DFT results

formula & method & remark & ΔE$_{rxn}$ (species adsorbed separately) [eV] \\
\hline
elementary step Mo(NH$_{2}$)Cl$_{5}$* → MoCl$_{5}$* + NH$_{2}$* on the Mo/N termination of β-Mo$_{2}$N(001) & r²SCAN+rVV10//rev-vdW-DF2 & this method puts whole depositions too far uphill; may include the slab's own magnetism & -2.32 \\